According to LAK, Ir₃NiSi₈ [R3̄m] (remark: doubtful: it includes the strain energy of another functional's geometry) has a ΔHf of -0.41 eV atom⁻¹.
At the Stillinger-Weber (force field) level, Zn₇S₄Se₃ [R3m] shows an average volume per atom of 21.1 Å3/atom.
At the GGA-PBEsol level, In2PI [R-3m] (at 4.5 GPa) shows a calculated VBM–CBM gap of 0.00 eV.
At the GGA-PBE level, ScCu₂InS₄ [I4̄] ((100) plane strained biaxially by +1.5%) shows a calculated VBM–CBM gap of 1.21 eV.